HSE06 on r²SCAN geometries predicts that a Ga atom (bonded to 5 O; 3.76 Å from the defect) at an O vacancy holding one H (charge +1; as H on metal; the missing O was bonded to 3 In and 1 Ga; nearest metals Ga at 1.9 Å, In at 2.1 Å, In at 2.3 Å, In at 2.7 Å and In at 3.6 Å) in non-crystalline In-Ga oxide of metal composition In:Ga = 1:2 (remark: such values missed their lab check; a learned potential made the glass) has a C_Q (e²qQ/h) of ⁷¹Ga of 19.6 MHz.
HSE06 on r²SCAN geometries predicts that a Ga atom (bonded to 4 O; 3.16 Å from the defect) at an O vacancy holding one H (charge -1; as H on metal; the missing O was bonded to 3 Ga; nearest metals Ga at 1.5 Å, Ga at 1.8 Å, Ga at 2.2 Å, Ga at 3.3 Å and Ga at 3.4 Å) in amorphous Ga2O3 (remark: such values missed their lab check; a learned potential made the glass; metals trap two of the electrons) has a C_Q (e²qQ/h) of ⁷¹Ga of -26.7 MHz.
r²SCAN predicts that a Ga atom (bonded to 5 O; 3.83 Å from the defect) at interstitial H (charge +1; as a hydroxyl; nearest metals Ga at 2.2 Å, Ga at 2.4 Å, Zn at 2.5 Å, In at 3.0 Å and In at 3.0 Å) in a-In–Ga–Zn–O with cation ratio In:Ga:Zn = 3:2:1 (remark: such values missed their lab check; a learned potential made the glass) has a C_Q (e²qQ/h) of ⁷¹Ga of -10.7 MHz and an asymmetry parameter of the nuclear quadrupole interaction of 0.33.
LAK on r²SCAN geometries predicts that a Ga atom (bonded to 4 O; 2.26 Å from the defect) at an O vacancy holding two H (charge +2; as one H on metal and a hydroxyl; the missing O was bonded to 2 In and 2 Zn; nearest metals In at 2.1 Å, In at 2.1 Å, Zn at 2.2 Å, Zn at 2.5 Å and Ga at 3.4 Å) in amorphous InGaZnO4 (cooled at 3 K/ps) (remark: such values missed their lab check; a learned potential made the glass) has a C_Q (e²qQ/h) of ⁷¹Ga of 21.4 MHz.
HSE06 on r²SCAN geometries predicts that a Ga atom (bonded to 4 O at 1.84 to 1.94 Å) in a-In–Ga–Zn–O with cation ratio In:Ga:Zn = 2:3:1 (non-defective cell, melt-quench realization 5) (remark: such values missed their lab check; a learned potential made the glass) has a C_Q (e²qQ/h) of ⁷¹Ga of 22.7 MHz.
LAK on r²SCAN geometries predicts that a Ga atom (bonded to 5 O; 3.51 Å from the defect) at an O vacancy holding two H (charge +2; as one H on metal and a hydroxyl; the missing O was bonded to 2 Ga and 1 Zn; nearest metals Ga at 1.7 Å, Zn at 2.0 Å, Ga at 2.5 Å, Zn at 2.9 Å and Ga at 3.1 Å) in non-crystalline Ga-Zn oxide of metal composition Ga:Zn = 2:1 (remark: such values missed their lab check; a learned potential made the glass; includes a lasting rearrangement of the glass) has a C_Q (e²qQ/h) of ⁷¹Ga of -13.4 MHz.
HSE06 on r²SCAN geometries gives a Ga atom (bonded to 4 O; 3.98 Å from the defect) at interstitial H (charge +1; as a hydroxyl; nearest metals Zn at 2.4 Å, Zn at 2.5 Å, Zn at 2.5 Å, Zn at 2.6 Å and Zn at 2.6 Å) in amorphous Ga-Zn oxide (Ga:Zn = 1:5) (remark: such values missed their lab check; a learned potential made the glass) a C_Q (e²qQ/h) of ⁷¹Ga of -13.7 MHz.
r²SCAN gives a Ga atom (bonded to 4 O; 3.93 Å from the defect) at interstitial H (charge +1; as a hydroxyl; nearest metals Ga at 2.4 Å, Ga at 2.4 Å, Zn at 2.4 Å, Ga at 2.8 Å and Zn at 3.1 Å) in a-In–Ga–Zn–O with cation ratio In:Ga:Zn = 1:4:1 (remark: such values missed their lab check; a learned potential made the glass) a C_Q (e²qQ/h) of ⁷¹Ga of 15.8 MHz and an asymmetry parameter of the nuclear quadrupole interaction of 0.75.
HSE06 on r²SCAN geometries predicts that a Ga atom (bonded to 5 O; 3.70 Å from the defect) at interstitial H (charge -1; as H on metal; nearest metals Zn at 1.8 Å, Ga at 1.8 Å, Zn at 2.2 Å, Zn at 2.5 Å and Zn at 2.7 Å) in a-In–Ga–Zn–O with cation ratio In:Ga:Zn = 1:1:4 (remark: such values missed their lab check; a learned potential made the glass; usually not the lowest form at this charge) has a C_Q (e²qQ/h) of ⁷¹Ga of -10.7 MHz.
LAK on r²SCAN geometries gives a Ga atom (with a share of the trapped electrons; neighbours O at 1.95, 1.95 and 1.98 Å; nearest metal Zn at 2.56 Å; 1.46 Å from the defect) at an O vacancy with one H 2.6 Å away (charge -1; as H on metal; the missing O was bonded to 1 Ga and 3 Zn; the metals nearest to the vacant site are Ga at 1.5 Å, Zn at 1.7 Å, Zn at 1.8 Å, Zn at 3.0 Å and Ga at 3.3 Å) in a-In–Ga–Zn–O with cation ratio In:Ga:Zn = 1:3:2 (remark: such values missed their lab check; a learned potential made the glass; metals trap two of the electrons, and in HSE06 such forms are almost never as stable as charge +1) a C_Q (e²qQ/h) of ⁷¹Ga of 18.4 MHz and an asymmetry parameter of the nuclear quadrupole interaction of 0.73.
r²SCAN gives a Ga atom (bonded to 4 O at 1.84 to 1.89 Å) in a-In–Ga–Zn–O with cation ratio In:Ga:Zn = 10:1:1 (non-defective cell, melt-quench realization 5) (remark: such values missed their lab check; a learned potential made the glass) a C_Q (e²qQ/h) of ⁷¹Ga of -15.9 MHz and an asymmetry parameter of the nuclear quadrupole interaction of 0.13.
r²SCAN predicts that a Ga atom (bonded to 4 O; to 5 O without the defect; 2.17 Å from the defect) at an O vacancy (charge 0; the missing O was bonded to 3 Ga; nearest metals Ga at 1.7 Å, Ga at 2.2 Å, Ga at 2.2 Å, Ga at 3.4 Å and Ga at 3.5 Å) in non-crystalline In-Ga oxide of metal composition In:Ga = 1:5 (remark: such values missed their lab check; a learned potential made the glass; includes a lasting rearrangement of the glass) has a C_Q (e²qQ/h) of ⁷¹Ga of -18.3 MHz and an asymmetry parameter of the nuclear quadrupole interaction of 0.58.
r²SCAN predicts that a Ga atom (bonded to 4 O at 1.83 to 1.94 Å) in a-In–Ga–Zn–O with cation ratio In:Ga:Zn = 1:3:6 (non-defective cell, melt-quench realization 8) (remark: such values missed their lab check; a learned potential made the glass) has a C_Q (e²qQ/h) of ⁷¹Ga of -10.8 MHz and an asymmetry parameter of the nuclear quadrupole interaction of 0.83.
LAK on r²SCAN geometries gives a Ga atom (bonded to 4 O; 3.54 Å from the defect) at an O vacancy holding one H (charge -1; as H on metal; the missing O was bonded to 2 Ga and 1 Zn; nearest metals Zn at 1.7 Å, Ga at 1.7 Å, Ga at 2.1 Å, Zn at 3.4 Å and Ga at 3.5 Å) in non-crystalline Ga-Zn oxide of metal composition Ga:Zn = 1:1 (remark: such values missed their lab check; a learned potential made the glass; metals trap two of the electrons) a C_Q (e²qQ/h) of ⁷¹Ga of -21.8 MHz.
r²SCAN gives a Ga atom (bonded to 4 O at 1.84 to 1.91 Å) in a-In–Ga–Zn–O with cation ratio In:Ga:Zn = 1:2:1 (non-defective cell, melt-quench realization 5) (remark: such values missed their lab check; a learned potential made the glass) a C_Q (e²qQ/h) of ⁷¹Ga of 24.0 MHz and an asymmetry parameter of the nuclear quadrupole interaction of 0.71.
r²SCAN predicts that a Ga atom (neighbours O at 1.81, 1.87, 1.99 and 2.08 Å; H at 1.59 Å; nearest metal Ga at 3.04 Å; 1.58 Å from the defect) at an O vacancy with one H 3.2 Å away (charge -1; as H on metal; the missing O was bonded to 3 In and 1 Ga; the metals nearest to the vacant site are Ga at 1.7 Å, In at 1.8 Å, In at 2.5 Å, Ga at 3.6 Å and Ga at 3.7 Å) in non-crystalline In-Ga oxide of metal composition In:Ga = 1:1 (remark: such values missed their lab check; a learned potential made the glass; metals trap two of the electrons, and in HSE06 such forms are almost never as stable as charge +1; the sign means little, as η is near 1) has a C_Q (e²qQ/h) of ⁷¹Ga of 15.5 MHz and an asymmetry parameter of the nuclear quadrupole interaction of 0.92.